First-principles data

compound  space group  functional  Debye characteristic temperature from elastic data [K]
Ba2IrNiO6  #225  PBEsol  418.0
Ca2PtPd  #123  HSE06  226.7